{"formula": "orthorhombic YMg4Cu", "sg": "Cmmm", "xc": "r2SCAN meta-GGA", "formation energy per atom [eV per atom]": -0.13}
{"formula": "orthorhombic Mn2CoSn", "sg": "Imm2", "xc": "r2SCAN meta-GGA", "formation energy per atom [eV per atom]": -0.03}
{"formula": "orthorhombic La3Ir3Si2", "sg": "Pnma", "xc": "r2SCAN meta-GGA", "formation energy per atom [eV per atom]": -1.01}
{"formula": "tetragonal Ba3Mo2O7", "sg": "I4/mmm", "xc": "r2SCAN0", "formation energy per atom [eV per atom]": -2.71}
{"formula": "tetragonal LiBa2Ag3Bi4", "sg": "P-4m2", "xc": "DFT (PBEsol)", "formation energy per atom [eV per atom]": -0.52}
{"formula": "monoclinic Tl3AsS3", "sg": "Cm", "xc": "r2SCAN+rVV10", "formation energy per atom [eV per atom]": -0.06}
{"formula": "rhombohedral ZnAl4As4Se", "sg": "R3m", "xc": "HSE06 hybrid DFT", "formation energy per atom [eV per atom]": -0.66}
{"formula": "SnSb4O12", "sg": "Pbcn", "xc": "r2SCAN meta-GGA", "formation energy per atom [eV per atom]": -1.30}